First-principles data

[PBEsol on HSE06 geometries] 3C-SiC in F-43m, B on C's site next to a vacancy of C, 3C polytype, charge 0, spin 1/2, about Cs symmetry, nucleus: Si with 3 C at 1.87 to 1.92 Å, with the most spin (remark: not a gapped ground state in this method; the isotropic part lacks core polarization): Si-29 contact hyperfine constant = -74.0 MHz, axial component b of the ²⁹Si hyperfine tensor (A∥ = a + 2b) = -9.26 MHz